First-principles data

At the r2SCAN+U+rVV10 level, Br6CsLaNi [P312] shows an electron DOS effective mass of 13 m₀, a NC (300 K) of 1.2e+21 cm⁻³, an energy difference from the first conduction band to the next with the same spin of 0.00 eV, an opposite-spin CB edge relative to the overall CB minimum of 1.30 eV, an effective hole mass of 7.4 m₀ and a mdh* of 7.8 m₀.